First-principles data

yttrium niobate (P2/c, #13), (001) facet, 10.6 Å film
functional: r2SCAN meta-GGA
remark: doubtful: it includes the strain energy of another functional's geometry
γ_surf: 1.09 J m⁻²

MoCr2Ge6 (C222, #21)
functional: DFT (PBE)
E_f: 0.04 eV per atom

Ge3Si6C (Cm, #8), neutral missing silicon atom (site 5 of 6), 30-atom cell, from the pure elements
functional: PET-OMat-S (machine-learned potential)
formation enthalpy: 2.37 eV

GeSi2N4 (P21/m, #11), (010) facet, 4.4 Å film
functional: DFT (PBE)
remark: doubtful: it includes the strain energy of another functional's geometry
γ_surf: 2.47 J m⁻²

monoclinic AlGaO3 (C2/m, #12), (100) facet, 20.9 Å film
functional: HSE06@PBE
EA: 3.86 eV

CuPt-ordered In0.5Al0.5P, (11-20) facet, 6.1 Å film
functional: optB88-vdW
remark: doubtful: it includes the strain energy of another functional's geometry
γ_surf: 0.91 J m⁻²

MoSSe (P-3m1, #164), 2D sheet, 5 layers
functional: PBE+D3(BJ)
remark: doubtful
IP: 4.69 eV

BAlP2 (R3m, #160), (11-20) facet, 7.0 Å film
functional: MACE-MPA-0 (machine-learned potential)
γ_surf: 0.41 J m⁻²

α-AuTi3, (111) facet, 7.0 Å film
functional: DFT (PBEsol)
work function Φ: 4.38 eV

TaAsO5 (Pnma), neutral O vacancy (site 4 of 4), 28-atom cell
functional: HSE06@PBE
calculated largest gap near EF: 4.550 eV
calculated HOMO-LUMO energy gap ΔEHL: 4.550 eV

Mg2ZnCuO4 (Pm, #6)
functional: HSEsol
maximum local spin moment: 0.652 μ_B

Ga3As2Sb (P3m1, #156), (11-20) facet, 6.3 Å film
functional: AM05
remark: doubtful: it includes the strain energy of another functional's geometry
γ_surf: 0.57 J m⁻²

GeP (C2/m), sheet, 3 layers
functional: DFT-LDA
effective mass of electrons: 0.35 m₀

CdSnTe3 (R3m, #160), (11-20) facet, 4.4 Å film
functional: DFT (PBE)
calculated energy band gap: 1.08 eV

TiSiGe (Fdd2, #43), (100) facet, 6.1 Å film
functional: DFT (PBE)
density of electronic states g(E) within roughly 0.2 eV on either side of the Fermi level: 0.754 states/eV per atom

GaAl2PAs2 (Cm, #8), neutral missing aluminum atom (next to 2 As and 2 P), 36-atom cell, from the pure elements
functional: DFT-LDA
remark: doubtful: it includes the strain energy of another functional's geometry
formation enthalpy: 4.69 eV